Simulation summary

amorphous ternary oxide containing gallium and zinc in a mole ratio of 1 to 1, O atom (bonded to 2 Ga and 1 Zn; 3.44 Å from the defect) at an O vacancy holding one H (charge +1; as H on metal; the missing O was bonded to 2 Ga and 1 Zn; nearest metals Zn at 1.9 Å, Ga at 2.1 Å, Ga at 2.2 Å, Ga at 3.2 Å and Zn at 3.2 Å) by LAK on r2SCAN geometries (remark: such values missed their lab check; a learned potential made the glass) → quadrupole coupling C_Q of ¹⁷O 5.69 MHz
a single Rh adatom on Si(111), with one H on each top Si atom by transition-state theory on HSE06//r2SCAN+rVV10 with r2SCAN+rVV10's prefactor (remark: the same calculation in r2SCAN+rVV10 missed its lab check on barriers; it lies within the top layers, so is no ordinary adatom; may depend on the cell and k-mesh) → rate per path of hopping in the easiest direction (25 °C) 0.0032 s⁻¹, rate per path of hopping in the easiest direction (100 °C) 3.6 s⁻¹, rate per path of hopping in the easiest direction (250 °C) 11000 s⁻¹, rate per path of hopping in the easiest direction (400 °C) 900000 s⁻¹
second transition state in the aqueous cleavage of the Si-N bond of SiF2-NH in the ring SiF2NH(SiH2NH)2 (a cluster model of silicon nitride) by HF2⁻, 3 further explicit waters, etchant at 1 mol/L, associative path; at this point: Si-O forms and H transfer by ωB97M-V/SMD//B3LYP-D4 → Si-N Wiberg bond order (bond to the leaving group) 0.61, intrinsic atomic orbital charge on the central Si 1.90 e, intrinsic atomic orbital charge on the leaving N -1.12 e, Si-O Wiberg bond order (forming bond) 0.12
GaN, nearest-neighbor H$_\text{i}$–As$_\text{N}$ pair, total spin moment of 1 μB in the 0 charge state and 0 μB in the -1 charge state, with a metastable structure in the 0 charge state by HSE06 (remark: one charge is never the lowest (negative U); such energies were too low in their lab check) → vertical emission energy if radiative (electron capture at charge 0) 0.63 eV, vertical photoionization energy (electron release from charge -1) 2.04 eV, vertical emission energy if radiative (hole capture at charge -1) 1.17 eV, vertical photoionization energy (hole release from charge 0) 2.58 eV
hydroxylated (001) face of anatase-phase TiO$_{2}$ bearing 4.7 terminal OH groups per square nanometer, adsorbed product of the step O-H* + Ti(NMe2)4 → O-Ti(NMe2)3* + HNMe2, adsorbate coverage of 0.78 per nm² by r2SCAN on r2SCAN+rVV10 geometries (remark: the real surface's full reconstruction is left out; the product may have lower forms) → shift of the vacuum level by the adsorbate (relative to the adsorbate-free surface) -0.66 eV
surface reaction cyclo[C(C(CH$_{2}$)(CH$_{3}$))CHCHC(CH$_{3}$)(O)CHCH](a) → cyclo[C(C(CH)(CH$_{3}$))CHCHC(CH$_{3}$)(O)CHCH](a) + H(a) on the Ru(10$\bar{1}$1) facet by RPBE//rev-vdW-DF2 → activation barrier from the adsorbed reactant 0.75 eV
surface reaction C2(ad) → 2 C(ad) on the (Ni,Si)-terminated NiSi(111) slab by optB88-vdW//rev-vdW-DF2 (remark: the same calculation in rev-vdW-DF2 missed its lab check) → activation barrier from the adsorbed reactant 1.92 eV
monoclinic HfO$_{2}$ (P2$_{1}$/c), B$_\text{i}$, total spin moment of 1 μB in the -2 charge state and 0 μB in the -3 charge state, with a metastable structure in the -2 charge state by HSE06 (remark: one charge is never the lowest (negative U); such values missed their lab check) → relaxation energy (charge -2, from the geometry of charge -3) 0.91 eV, Huang Rhys factor (charge -2, from the geometry of charge -3) 27, effective phonon energy (charge -2, along the -2/-3 configuration coordinate) 26 meV, relaxation energy (charge -3, from the geometry of charge -2) 0.91 eV, Huang Rhys factor (charge -3, from the geometry of charge -2) 26, effective phonon energy (charge -3, along the -2/-3 configuration coordinate) 28 meV
Ta(NH$_{2}$)F$_{2}$* → Ta(NH)F$_{2}$* + H* on the N-terminated ε-TaN(10$\bar{1}$1) surface by r2SCAN+rVV10//rev-vdW-DF2 (remark: the same calculation in rev-vdW-DF2 missed its lab check) → activation barrier from the adsorbed reactant 1.18 eV
free-standing (001) slab of polar orthorhombic (Pca21) ZrO$_{2}$ with 6 cation layers, polar axis c, with 1 × (O²⁻ added on the positive face and O²⁻ taken off on the negative face) per 27 Å² cell, faces named by its polarization as cut by r2SCAN on r2SCAN+rVV10 geometries (remark: not checked against measurements; the film left that phase as it relaxed, and what it became depends on the search; rough, as the bare film leaves this phase) → energy change from the bare film (per pair of charges put on the faces, negative if favorable) 0.095 eV
Cu (Fm$\bar{3}$m), freestanding 3.03-nm-thick (110)-oriented thin film, 24 monolayers, 300 K, transport along [1$\bar{1}$0] by r²SCAN (remark: not checked against measurements) → ballistic conductance per width 44.6 G₀/nm, ballistic conductance per cross-sectional area 1.14 ×10¹⁵ S/m², ratio to the bulk's ballistic conductance per area 0.970, ratio to the bulk's conductivity (at the same constant relaxation time) 0.920
dissociative attachment of a free electron to C$_{2}$F$_{5}$COF (gas phase, products CF$_{2}$CF$_{2}$CFO⁻ and F), parent molecule: pentafluoropropionyl fluoride by B2GP-PLYP-D3(BJ)//ωB97X-D3(BJ) (remark: not checked against measurements) → thermochemical threshold energy at 0 K 3.04 eV
a single Rh adatom on Rh(111) under 1.5% of biaxial tension by r2SCAN+rVV10 (remark: this method missed its lab check on metal adatoms; functionals disagree on its spin; the slab's magnetism may be an artefact) → adsorption energy from the free atom (negative if bound) -4.241 eV
t-Hf$_{0.5}$Zr$_{0.5}$O$_{2}$ (101) slab in vacuum (P42/nmc, 5 cation layers), orientation given in the axes of a 3.6 × 3.6 × 5.2 Å cell, Hf planes alternating with Zr planes, 3 HCl per surface, in-plane cell area 45 Å² by r2SCAN+rVV10 (remark: not checked against measurements; it may have no barrier to the lower form; sensitive to the arrangement of H; only metastable) → mean cation Bader charge in cation layer 1 (counted from the face with the higher vacuum level) 2.65 e, mean cation Bader charge in cation layer 2 (counted from the face with the higher vacuum level) 2.67 e, mean cation Bader charge in cation layer 3 (counted from the face with the higher vacuum level) 2.68 e, mean cation Bader charge in cation layer 4 (counted from the face with the higher vacuum level) 2.67 e, mean cation Bader charge in cation layer 5 (counted from the face with the higher vacuum level) 2.64 e
an isolated pair of neutral O and Cs atoms, lowest electronic state found, positive if the Cs end is positive by scalar-relativistic r2SCAN → dipole moment (0.5 Å apart) 1.31 D, dipole moment (0.6 Å apart) 1.68 D, dipole moment (0.7 Å apart) 1.83 D, dipole moment (0.8 Å apart) 1.83 D, dipole moment (0.9 Å apart) 1.53 D, dipole moment (1 Å apart) 1.21 D
a-SiO$_{2}$ surface at a coverage of 4.1 OH/nm², band of the O-H stretch of OH bonded to Si (2 modes per cell) at the reacting site before the step O-H* + SiHCl3 → O-SiHCl2* + HCl, cell covering 1.5 square nanometres by r2SCAN+rVV10 (remark: one small patch, and a learned potential made the glass) → mean length of the stretching bonds 0.959 Å, Cartesian force constant between the bond's two atoms (along the bond) 50.8 eV/Å²
methyl-terminated OSG (SiCOH) with Me/Si ≈ 0.67 (Si$_{27}$C$_{18}$O$_{45}$H$_{54}$ cell), reaction Si-O + HF → Si-F + H-O of one molecule with one Si-O bond, one representative site, d(Si–O) = 1.63 Å, ∠Si–O–Si = 148°, attacked Si bound to 3 O + 1 C, leaving O to 2 Si by rev-vdW-DF2 on r2SCAN+rVV10 geometries (remark: the same calculation in r2SCAN+rVV10 missed its lab check on reaction energies; the glass is a bond-switching model) → reaction energy (from the free gas and the empty glass, negative if favourable) -0.27 eV
oxygen vacancy near the a-Al$_{2}$O$_{3}$/a-InGaZnO$_{4}$ interface, 1.2 Å into the a-Al$_{2}$O$_{3}$ from interface 1 by HSE06 (remark: one site in one model; one charge is only metastable; includes a wider rearrangement of the stack; a lower structure may be missing; this method missed its lab check) → transition level above valence band of amorphous InGaZnO4 (+2/+1) 4.08 eV, transition level above valence band of amorphous InGaZnO4 (+2/0) 3.22 eV
Br⁺ fragment ion production via e⁻ + SF$_{2}$Br → SF$_{2}$ + Br⁺ + 2e⁻ in the gas phase by r2SCAN-D4//ωB97X-D3(BJ) (remark: not checked against measurements) → thermochemical threshold energy at 0 K 12.88 eV
amorphous Si3N4 with 4.3 NH2 and 4.3 NH per nm², etch step (*N)3Si(NH2) + HF(g) + H2O(g) → (*N)2SiF(NH2) + *NH + H2O(g) (HF breaking the Si-N back bond, with H2O as the proton's relay), at the Si that starts bonded to N at 1.73, N at 1.73, N at 1.79 and N at 1.79 Å, whose 1.79 Å bond breaks, 1.16 nm² cell by HSE06-D3(BJ)//r2SCAN+rVV10 (remark: not checked against measurements; a better way to the gas may need less; its edge-sharing tetrahedra may be unusually reactive; one patch of a glass that a learned potential made; one site of one small amorphous model; the surface is metastable, as it has a lower form) → desorption energy of the gaseous product 0.53 eV
Ti(CH$_{3}$CH(CH$_{3}$)O)(NH$_{3}$)(ad) → Ti(NH$_{3}$)(ad) + CH$_{3}$CH(CH$_{3}$)O(ad) on TiN(100) (N/Ti termination) by harmonic transition-state theory on r2SCAN+rVV10//rev-vdW-DF2 (remark: the same calculation in rev-vdW-DF2 missed its lab check on barriers) → log10 of the forward rate constant in s⁻¹ (200 °C) -1.5, log10 of the forward rate constant in s⁻¹ (300 °C) 1.2, log10 of the forward rate constant in s⁻¹ (400 °C) 3.1
gaseous Sb(SiMe3), name: (trimethylsilyl)antimony by ωB97X-D3(BJ) → Sb-Si distance 2.541 Å
the gas-phase dissociative electron attachment e⁻ + Hacac → CH3CCHC(O)CH3⁻ + OH, parent molecule: acetylacetone (enol) by B2GP-PLYP-D3(BJ)//ωB97X-D3(BJ) (remark: not checked against measurements) → thermochemical threshold energy at 0 K 3.69 eV
monoclinic Ga$_{2}$O$_{3}$, As$_\text{Ga}$, 4i lattice site bonded to 6 O, mean bond length 2.00 Å, formation energies referenced to the elements in their standard phases by HSE06 (remark: not checked against measurements) → formation energy with Fermi level in mid gap 2.10 eV, most stable charge with Fermi level in mid gap 2 e, formation energy with Fermi level at valence band top (charge +2) -2.12 eV, formation energy with Fermi level at valence band top (charge 0) 3.71 eV
amorphous In-Ga oxide (In:Ga = 1:5), O atom (bonded to 1 In and 2 Ga; 3.76 Å from the defect) at interstitial H (charge -1; as H on metal; nearest metals Ga at 1.7 Å, Ga at 1.8 Å, Ga at 2.3 Å, Ga at 2.8 Å and In at 3.3 Å) by HSE06 on r2SCAN geometries (remark: such values missed their lab check; a learned potential made the glass; usually not the lowest form at this charge) → quadrupole coupling C_Q of ¹⁷O 3.97 MHz
ZnGaInO$_{4}$ (P2/m), Ti$_\text{Ga}$, Ga and Zn ordered in rows, charge +1, atom: O with 1 Ti at 1.81 Å and 2 Zn at 2.00 Å, 1.8 Å from the defect by r²SCAN → Bader charge of O (ground state) -1.22 e, change in the Bader charge of O (from the perfect crystal) 0.08 e
amorphous mixed oxide of indium, gallium and zinc in the atomic proportions 1:3:2, O atom (bonded to 3 In and 1 Zn; 3.94 Å from the defect) at interstitial H (charge -1; as a hydroxyl; nearest metals Zn at 2.4 Å, Zn at 2.5 Å, Zn at 2.8 Å, In at 2.9 Å and Ga at 2.9 Å) by HSE06 on r2SCAN geometries (remark: such values missed their lab check; a learned potential made the glass; metals trap two of the electrons, and in HSE06 such forms are almost never as stable as charge +1) → quadrupole coupling C_Q of ¹⁷O 3.32 MHz
4H-SiC (space group P6₃mc) with 1.56% of the Si atoms replaced by Sn (7.6×10²⁰ cm⁻³), charge-neutral periodic doping, hexagonal site bonded to 4 carbon atoms, cell fixed to the undoped r2SCAN lattice, dopant site symmetry 3m, no spin-orbit interaction by r²SCAN (remark: not checked against measurements; another form is close in energy, and other methods may prefer it) → shift of the valence band edge on doping (aligned at the host's cores) 0.009 eV, spectral weight kept by the valence band edge 96 %, share of the valence band edge on Sn 1.5 %, shift of the conduction band edge on doping (aligned at the host's cores) 0.006 eV, spectral weight kept by the conduction band edge 96 %, share of the conduction band edge on Sn 1.4 %
aqueous cleavage of the Si-H bond of SiH(SiH3)2-H (a cluster model of silicon) by HO2⁻ (keeping its O-O bond), 3 additional explicit H₂O, etchant at 1 mol L⁻¹, associative reaction path by ωB97M-V/C-PCM//B3LYP-D4 (remark: this method missed its lab check) → Gibbs energy barrier at 25 °C (largest rise from the reactants or any minimum reached first) 69.0 kJ/mol, log10 of the Eyring rate per bond in s⁻¹ (25 °C, 1 mol/L of etchant) 0.7
OH⁻ attack on a GeCl$_{3}$-OGeH$_{3}$ cluster representing GeO$_{2}$ with Ge–O bond rupture in aqueous medium, 3 additional explicit H₂O, etchant at 1 mol L⁻¹, associative reaction path by ωB97M-V/C-PCM//B3LYP-D4 (remark: this method missed its lab check) → Gibbs energy barrier at 25 °C (largest rise from the reactants or any minimum reached first) 45.1 kJ/mol, log10 of the Eyring rate per bond in s⁻¹ (25 °C, 1 mol/L of etchant) 4.9
CdSe (F$\bar{4}$3m), 1/2[110](001) slip, cut between adjacent atomic planes with a spacing of 1.53 Å by HSE06 on r2SCAN geometries (remark: not checked against measurements) → unstable stacking fault energy (also relaxed sideways) 1082 mJ/m²
ZrF$_{4}$($\bar{1}$11) in the β phase, ligand transfer F* + SiCl4 → Cl* + SiFCl3, which hands Cl to a top Zr atom (originally bonded to 6 F), simulation cell with a 1.80 nm² cross-section parallel to the surface by r2SCAN+rVV10 (remark: this method missed its lab check on barriers) → activation barrier (from the adsorbed state) 0.97 eV, transition-state energy (relative to the separated reactants) 0.42 eV, reverse barrier (from the adsorbed products) 1.10 eV, overall barrier (largest rise from any state to a later one, desorption included) 0.97 eV